Computed values

When NaCu2TaS4 (Ama2, No. 40) is calculated with r2SCAN meta-GGA, the magnitude of C_Q(Ta) is 776 MHz and the position of the highest-frequency peak in the tantalum NQR spectrum is 166 MHz.
When TlAtO3 (R3m) is calculated with r2SCAN meta-GGA, the magnitude of C_Q(O) is 7.96 MHz and the position of the highest-frequency peak in the oxygen NQR spectrum is 2.39 MHz.
We ran r2SCAN+rVV10 on RbLaSe2 (R-3m, No. 166) and found that its magnitude of C_Q(La) is 21.7 MHz, its position of the highest-frequency peak in the lanthanum NQR spectrum is 4.65 MHz, its electric field gradient V_zz at Se is 0.54 ×10²¹ V/m² and its Se quadrupolar asymmetry parameter η_Q is 0.00.
We ran r2SCAN meta-GGA on CsCo2As2 (I4/mmm, No. 139) and found that its magnitude of C_Q(Co) is 16.5 MHz, its position of the highest-frequency peak in the cobalt NQR spectrum is 3.53 MHz, its electric field gradient V_zz at As is -3.90 ×10²¹ V/m², its As quadrupolar asymmetry parameter η_Q is 0.00, its magnitude of C_Q(As) is 29.3 MHz and its position of the highest-frequency peak in the arsenic NQR spectrum is 14.7 MHz.
We ran r2SCAN meta-GGA on Ti2RuGa2 (P4/mbm, No. 127) and found that its magnitude of C_Q(Ru) is 118 MHz, its position of the highest-frequency peak in the ruthenium NQR spectrum is 35.5 MHz, its electric field gradient V_zz at Ga is -2.51 ×10²¹ V/m², its Ga quadrupolar asymmetry parameter η_Q is 0.10, its magnitude of C_Q(Ga) is 10.4 MHz and its position of the highest-frequency peak in the gallium NQR spectrum is 5.20 MHz.
We ran r2SCAN meta-GGA on Rb2CoRh2S4 (Fmmm) and found that its magnitude of C_Q(S) is 7.43 MHz and its position of the highest-frequency peak in the sulfur NQR spectrum is 3.73 MHz.
When Sc3HfZr4N8 (R-3m) is calculated with r2SCAN meta-GGA, the magnitude of C_Q(Hf) is 129 MHz and the position of the highest-frequency peak in the hafnium NQR spectrum is 27.7 MHz.
When Y2Rh2Ga (Immm, No. 71) is calculated with r2SCAN meta-GGA, the magnitude of C_Q(Ga) is 45.5 MHz and the position of the highest-frequency peak in the gallium NQR spectrum is 24.1 MHz.
When C24H30N4NiO2 (P-1, No. 2) is calculated with r2SCAN+rVV10, the magnitude of C_Q(O) is 6.68 MHz and the position of the highest-frequency peak in the oxygen NQR spectrum is 1.83 MHz.
We ran r2SCAN meta-GGA on CaLaCo2Ge4 (Amm2, No. 38) and found that its magnitude of C_Q(La) is 20.6 MHz and its position of the highest-frequency peak in the lanthanum NQR spectrum is 4.16 MHz.
When La2Ir3PdSb4 (P-4m2) is calculated with r2SCAN meta-GGA, the magnitude of C_Q(Pd) is 21.6 MHz and the position of the highest-frequency peak in the palladium NQR spectrum is 6.48 MHz.
We ran r2SCAN+rVV10 on orthorhombic hydrogen chloride and found that its magnitude of C_Q(Cl) is 55.1 MHz and its position of the highest-frequency peak in the chlorine NQR spectrum is 27.7 MHz.
When BaAuZn2Al (I4mm, No. 107) is calculated with r2SCAN meta-GGA, the magnitude of C_Q(Zn) is 7.64 MHz, the position of the highest-frequency peak in the zinc NQR spectrum is 2.11 MHz, the electric field gradient V_zz at Al is 0.32 ×10²¹ V/m², the Al quadrupolar asymmetry parameter η_Q is 0.00, the magnitude of C_Q(Al) is 1.14 MHz and the position of the highest-frequency peak in the aluminum NQR spectrum is 0.341 MHz.
We ran r2SCAN+rVV10 on KLiScCl5 (C2/c, No. 15) and found that its magnitude of C_Q(Li) is 0.037 MHz, its position of the highest-frequency peak in the lithium NQR spectrum is 0.019 MHz, its electric field gradient V_zz at Sc is 1.69 ×10²¹ V/m², its Sc quadrupolar asymmetry parameter η_Q is 0.10, its magnitude of C_Q(Sc) is 9.00 MHz and its position of the highest-frequency peak in the scandium NQR spectrum is 1.93 MHz.
When GdYZn2As2O2 (P4mm, No. 99) is calculated with r2SCAN meta-GGA, the magnitude of C_Q(O) is 0.309 MHz and the position of the highest-frequency peak in the oxygen NQR spectrum is 0.089 MHz.
When K2BiSbS4 (P2/m, No. 10) is calculated with r2SCAN+rVV10, the magnitude of C_Q(Sb) is 15.6 MHz and the position of the highest-frequency peak in the antimony NQR spectrum is 4.63 MHz.
When potassium nitrate (R3m, No. 160) is calculated with r2SCAN meta-GGA, the magnitude of C_Q(N) is 0.024 MHz, the position of the highest-frequency peak in the nitrogen NQR spectrum is 0.018 MHz, the electric field gradient V_zz at O is 21.6 ×10²¹ V/m², the O quadrupolar asymmetry parameter η_Q is 0.85, the magnitude of C_Q(O) is 13.4 MHz and the position of the highest-frequency peak in the oxygen NQR spectrum is 3.63 MHz.
We ran r2SCAN meta-GGA on Ba4AuO (I41/a) and found that its magnitude of C_Q(O) is 0.328 MHz and its position of the highest-frequency peak in the oxygen NQR spectrum is 0.099 MHz.
We ran r2SCAN+rVV10 on RbKHg2Cl6 (C2/c, No. 15) and found that its magnitude of C_Q(K) is 2.68 MHz and its position of the highest-frequency peak in the potassium NQR spectrum is 1.39 MHz.
We ran r2SCAN meta-GGA on CrBAsO (Pmc21) and found that its magnitude of C_Q(B) is 0.656 MHz, its position of the highest-frequency peak in the boron NQR spectrum is 0.346 MHz, its electric field gradient V_zz at As is 17.7 ×10²¹ V/m², its As quadrupolar asymmetry parameter η_Q is 0.42, its magnitude of C_Q(As) is 133 MHz and its position of the highest-frequency peak in the arsenic NQR spectrum is 68.4 MHz.
When CrCmO4Cl (C2/m, No. 12) is calculated with r2SCAN meta-GGA, the magnitude of C_Q(Cl) is 8.18 MHz and the position of the highest-frequency peak in the chlorine NQR spectrum is 4.18 MHz.
We ran r2SCAN meta-GGA on TiCrB3 (Cmcm, No. 63) and found that its magnitude of C_Q(Cr) is 9.67 MHz and its position of the highest-frequency peak in the chromium NQR spectrum is 4.99 MHz.
We ran r2SCAN+rVV10 on CsLiNp2Te4 (Cmcm, No. 63) and found that its magnitude of C_Q(Li) is 0.049 MHz and its position of the highest-frequency peak in the lithium NQR spectrum is 0.025 MHz.
When RbNaAgP (P21/m, No. 11) is calculated with r2SCAN+rVV10, the magnitude of C_Q(Na) is 3.63 MHz, the position of the highest-frequency peak in the sodium NQR spectrum is 1.83 MHz, the electric field gradient V_zz at Ag is -21.7 ×10²¹ V/m², the Ag quadrupolar asymmetry parameter η_Q is 0.28, the electric field gradient V_zz at P is -2.63 ×10²¹ V/m² and the P quadrupolar asymmetry parameter η_Q is 0.61.
When K3MgMn2Cl9 (P-3m1, No. 164) is calculated with r2SCAN+U+rVV10, the magnitude of C_Q(Mn) is 0.086 MHz and the position of the highest-frequency peak in the manganese NQR spectrum is 0.026 MHz.
We ran r2SCAN meta-GGA on YRhCu (P-6m2, No. 187) and found that its magnitude of C_Q(Cu) is 24.5 MHz and its position of the highest-frequency peak in the copper NQR spectrum is 12.3 MHz.
We ran r2SCAN meta-GGA on La3Pd2PtSn3 (P-62m, No. 189) and found that its magnitude of C_Q(Pd) is 254 MHz, its position of the highest-frequency peak in the palladium NQR spectrum is 76.1 MHz, its electric field gradient V_zz at Sn is 9.17 ×10²¹ V/m² and its Sn quadrupolar asymmetry parameter η_Q is 0.64.
We ran r2SCAN meta-GGA on CeRhPbH2 (P63/mmc) and found that its magnitude of C_Q(H) is 0.062 MHz and its position of the highest-frequency peak in the hydrogen NQR spectrum is 0.046 MHz.
We ran r2SCAN+U on RbK2Cu2F7 (I4/mmm) and found that its magnitude of C_Q(K) is 1.41 MHz, its position of the highest-frequency peak in the potassium NQR spectrum is 0.705 MHz, its electric field gradient V_zz at Cu is 30.2 ×10²¹ V/m², its Cu quadrupolar asymmetry parameter η_Q is 0.00, its magnitude of C_Q(Cu) is 160 MHz and its position of the highest-frequency peak in the copper NQR spectrum is 80.2 MHz.
We ran r2SCAN meta-GGA on calcium iridate (R-3c, No. 167) and found that its magnitude of C_Q(O) is 7.42 MHz and its position of the highest-frequency peak in the oxygen NQR spectrum is 2.22 MHz.
We ran r2SCAN meta-GGA on HfTa2Ga4 (I4/mmm, No. 139) and found that its magnitude of C_Q(Ta) is 2087 MHz, its position of the highest-frequency peak in the tantalum NQR spectrum is 447 MHz, its electric field gradient V_zz at Ga is -8.37 ×10²¹ V/m², its Ga quadrupolar asymmetry parameter η_Q is 0.21, its magnitude of C_Q(Ga) is 34.6 MHz and its position of the highest-frequency peak in the gallium NQR spectrum is 17.4 MHz.
When Rb2InTiI6 (P-1, No. 2) is calculated with r2SCAN+U+rVV10, the magnitude of C_Q(In) is 25.1 MHz, the position of the highest-frequency peak in the indium NQR spectrum is 3.89 MHz, the electric field gradient V_zz at Ti is 7.51 ×10²¹ V/m², the Ti quadrupolar asymmetry parameter η_Q is 0.17, the magnitude of C_Q(Ti) is 44.9 MHz and the position of the highest-frequency peak in the titanium NQR spectrum is 9.58 MHz.